crystal; symmetry; case; method; surface energy per unit area [J/m²]
Co5Ni; P-62m, #189; (10-10) slab, 3.7 Å film; PET-OMat-S (machine-learned potential); 2.59